Computed values

At the r2SCAN+D3(BJ)-ATM level, In2AlGaSb3As (space group Cm) shows a ΔE_f of -0.26 eV per atom.
At the rev-vdW-DF2 level, NaLuBiI (space group No. 123) (remark: doubtful: it includes the strain energy of another functional's geometry) shows a ΔE_f of -0.97 eV per atom.
According to BLYP, NbSn3S8 (space group No. 166) has a ΔE_f of -0.49 eV per atom.
At the DFT (PBEsol) level, Pb2ZrHfO6 (space group No. 99) shows a ΔE_f of -2.61 eV per atom.
At the PET-OMat-S (machine-learned potential) level, MgSiN2 (space group No. 187) shows a ΔE_f of -0.52 eV per atom.
At the DFT (PBEsol) level, Ba2AlTaO6 (space group No. 225) shows a ΔE_f of -3.08 eV per atom.
At the PBE+U level, Cr3PO7 (space group R3m) shows a ΔE_f of -2.30 eV per atom.
According to DFT (PBEsol), YSc2AlN4 (space group No. 119) has a ΔE_f of -1.65 eV per atom.
At the LAK level, Rh2CdGe3 (space group Fmm2) (remark: doubtful: it includes the strain energy of another functional's geometry) shows a ΔE_f of -0.13 eV per atom.
At the PW91 level, Fe2CoPd (space group No. 187) (remark: doubtful: it includes the strain energy of another functional's geometry) shows a ΔE_f of 0.10 eV per atom.
According to DFT (PBE), WReO6 (space group No. 123) (remark: doubtful) has a ΔE_f of -1.89 eV per atom.
According to DFT (LDA), ordered Ta0.25Nb0.75N (space group No. 156) has a ΔE_f of -1.38 eV per atom.
According to BLYP, TaVN2 (space group No. 44) (remark: doubtful: it includes the strain energy of another functional's geometry) has a ΔE_f of -1.04 eV per atom.
At the DFT (PBEsol) level, stannite Cu2CdSnSe4 (space group No. 121) shows a ΔE_f of -0.34 eV per atom.
According to DFT (PBE), Al2PSb (space group P-4m2) has a ΔE_f of -0.33 eV per atom.
At the DFT (r2SCAN) level, Cs2PbSe3 (space group No. 12) shows a ΔE_f of -0.95 eV per atom.
According to PET-MAD-S 1.6+D3(BJ) (machine-learned potential), CuAlSSe (space group No. 9) has a ΔE_f of -0.88 eV per atom.
At the DFT (r2SCAN) level, Mg2Hg4S3Se3 (space group No. 156) shows a ΔE_f of -0.63 eV per atom.
At the PBE+U level, Na3TlNi4F12 (space group No. 38) shows a ΔE_f of -2.50 eV per atom.
At the DFT (PBE) level, TiWCN (space group P3) shows a ΔE_f of -0.55 eV per atom.
According to PET-OMat-S (machine-learned potential), RhFe (space group No. 65) has a ΔE_f of 0.09 eV per atom.
According to SevenNet-0 (machine-learned potential), ordered CuBr0.5I0.5 (space group No. 156) has a ΔE_f of -0.29 eV per atom.
According to DFT (PBEsol), Ba2ZrTiO6 (space group P4mm) has a ΔE_f of -3.28 eV per atom.
According to SevenNet-0 (machine-learned potential), ordered Ga0.25Al0.75N (space group No. 156) has a ΔE_f of -1.22 eV per atom.